Simulation summary

r2SCAN+rVV10 run on vacuum-separated ZrO₂ (011) slab containing 8 cation planes and constructed from the non-centrosymmetric orthorhombic structure (space group Pca2_1), polar axis ∥ c, biaxial strain ε = -3%, uncapped, P+ and P− faces as in the as-cut film (remark: not checked against measurements; the film left that phase as it relaxed, and what it became depends on the search) finished: interlayer separation Δz between cation planes 7 and 8 (plane 1 at the positive polar surface) = 1.241 angstrom
r2SCAN+rVV10 run on unsupported 8-cation-layer Hf₀.₅Zr₀.₅O₂ (100) slab cleaved from the tetragonal P42/nmc phase, alternating Hf/Zr planes, 2 F substituting for each of 3 O per 37 Å² per side, indexed to a 3.6 × 3.6 × 5.2 Å cell (remark: not checked against measurements; it may have no barrier to the lower form; only metastable) finished: d_7,8 (cation layers numbered from the higher-E_vac surface) = 1.707 angstrom
r2SCAN+rVV10 run on a free-standing (011) film of 8 cation layers cut from polar orthorhombic (Pca21) HfO2, polar axis c, with 1 × (O replaced by N on the positive face and H⁺ added on the negative face) per 37 Å² cell (remark: not checked against measurements) finished: interlayer separation Δz between cation planes 7 and 8 (plane 1 at the positive polar surface) = 1.604 angstrom